Compound, Space group, Theory, Remark, max. phonon frequency [cm-1]
Li8IrO6, R-3, r²SCAN, "has imaginary modes; may be too low, without LO-TO splitting", 695